First-principles data

Task: estimate the r2SCAN meta-GGA result for a Ge3C2(1 1 0) slab (Imm2) (4.9 Å film).
Answer: density of states within about 0.2 eV of the Fermi energy 0.237 states/eV per atom

Q: What does DFT (PBEsol) give for the (1 0 0) surface of Co3B (tricobalt boride) (Pnma) (12.7 Å film)?
A: The density of states within about 0.2 eV of the Fermi energy is 1.012 states/eV per atom, the DOS spin polarization near E_F is -58.18 % and the maximum site-projected spin moment is 1.597 μB.

Q: What does HSE06 hybrid DFT give for a Hf3ZrCN2(11-20) slab (R3m) (4.8 Å film)?
A: The density of states within about 0.2 eV of the Fermi energy is 0.360 states/eV per atom.

Q: What does DFT (PBEsol) give for a (100) film of SrMnRhGe2 (about 8 Å thick)?
A: The density of states within about 0.2 eV of the Fermi energy is 0.559 states/eV per atom, the DOS spin polarization near E_F is -0.92 % and the maximum site-projected spin moment is 3.238 μB.

Task: estimate the r2SCAN meta-GGA result for a LaYPS(11-20) slab (R3m) (8.1 Å film).
Answer: density of states within about 0.2 eV of the Fermi energy 0.460 states/eV per atom

Q: What does DFT (PBEsol) give for a Pt8In(1 0 0) slab (I4/mmm) (4.2 Å film)?
A: The density of states within about 0.2 eV of the Fermi energy is 2.050 states/eV per atom.

Task: estimate the BLYP result for a NbNiAs(0 0 1) slab (Pnma) (10.8 Å film).
Answer: density of states within about 0.2 eV of the Fermi energy 0.585 states/eV per atom

Task: estimate the HSE06 hybrid DFT result for IrRhNi2Al4 (R-3m).
Answer: density of states within about 0.2 eV of the Fermi energy 0.443 states/eV per atom

Task: estimate the TM result for a LaRhPdP2(1 0 0) slab (P4/nmm) (8.4 Å film).
Answer: density of states within about 0.2 eV of the Fermi energy 0.604 states/eV per atom

Task: estimate the HSE06 hybrid DFT result for Mg2RhAu (Fm-3m).
Answer: density of states within about 0.2 eV of the Fermi energy 0.419 states/eV per atom and mean Fermi velocity ⟨v_F⟩ 6.848 10⁵ m/s

Task: estimate the mBEEF result for TaNbWSi6 (Fmm2).
Answer: density of states within about 0.2 eV of the Fermi energy 0.261 states/eV per atom

Task: estimate the r2SCAN meta-GGA result for BaSr2RhO5 (Immm).
Answer: density of states within about 0.2 eV of the Fermi energy 0.272 states/eV per atom, DOS spin polarization near E_F -78.55 % and maximum site-projected spin moment 0.566 μB

Q: What does BEEF-vdW give for CoNi2Cu (R-3m)?
A: The density of states within about 0.2 eV of the Fermi energy is 1.076 states/eV per atom, the mean Fermi velocity ⟨v_F⟩ is 3.110 10⁵ m/s, the DOS spin polarization near E_F is -69.12 % and the maximum site-projected spin moment is 1.700 μB.

Task: estimate the DFT (PBEsol) result for a Hf2AlB6(10-10) slab (P6/mmm) (4.6 Å film).
Answer: density of states within about 0.2 eV of the Fermi energy 0.436 states/eV per atom

Task: estimate the vdW-DF-cx result for a Mn2ZnO6(10-11) slab (P-31m) (11.9 Å film).
Answer: density of states within about 0.2 eV of the Fermi energy 0.345 states/eV per atom, DOS spin polarization near E_F 99.50 % and maximum site-projected spin moment 2.242 μB

Q: What does HSE12s+SOC give for Mg2Au3Ag4 (C2/m)?
A: The density of states within about 0.2 eV of the Fermi energy is 0.213 states/eV per atom.

Q: What does DFT-LDA give for the (100) surface of TiIr2 (Cmmm) (7.7 Å film)?
A: The density of states within about 0.2 eV of the Fermi energy is 0.900 states/eV per atom.

Q: What does DFT-LDA give for the (001) surface of Zr2Ni7 (C2/m) (11.9 Å film)?
A: The density of states within about 0.2 eV of the Fermi energy is 1.103 states/eV per atom.

Task: estimate the r2SCAN meta-GGA result for a FeCo4(1 1 0) slab (I4/m) (13.2 Å film).
Answer: density of states within about 0.2 eV of the Fermi energy 0.790 states/eV per atom, DOS spin polarization near E_F -66.61 % and maximum site-projected spin moment 2.994 μB

Task: estimate the r2SCAN meta-GGA result for an YPd2Au8(1 0 0) slab (C2/m) (7.2 Å film) (remark: doubtful).
Answer: density of states within about 0.2 eV of the Fermi energy 0.388 states/eV per atom

Q: What does DFT (PBEsol) give for an Au2Cu3InSn6(10-10) slab (P-3m1) (11.2 Å film)?
A: The density of states within about 0.2 eV of the Fermi energy is 0.397 states/eV per atom.

Task: estimate the DFT (PBEsol) result for a CrTi2MoN4(11-20) slab (P3m1) (4.2 Å film) (remark: doubtful: the average over energy may be far from the value at the Fermi level itself, and can even change the other way).
Answer: density of states within about 0.2 eV of the Fermi energy 0.677 states/eV per atom

Task: estimate the HSE12 result for a CrIr2(0 0 1) slab (Cmcm) (10.6 Å film).
Answer: density of states within about 0.2 eV of the Fermi energy 0.622 states/eV per atom

Task: estimate the r2SCAN meta-GGA result for ZrAuGa (P-6m2).
Answer: density of states within about 0.2 eV of the Fermi energy 0.287 states/eV per atom